{"formula": "a-SiO₂ with 4.1 surface OH sites per nm²", "case": "etch step (*O)SiF3 + CH2F2(g) → *OCH2F + SiF4(g) (CH2F2 breaking the last Si-O back bond; once the site has reacted with 2 HF), reacting Si initially has nearest neighbors F at 1.56, 1.57 and 1.57 Å and O at 1.60 Å and loses its bond to the one at 1.60 Å, 1.45 nm² cell", "xc": "r²SCAN+rVV10", "remark": "one patch of a glass that a learned potential made; one site of one small amorphous model; the surface is metastable, as it has a lower form", "final-state length of the newly formed O–C bond [Å]": 1.39}